Q: What does r²SCAN give for calcium orthogermanate [#40] (remark: doubtful: the result may have an error that comes from the set-up or the analysis)?
A: The Ca-site bond distance averaged over the first neighbor shell is 2.434 Å.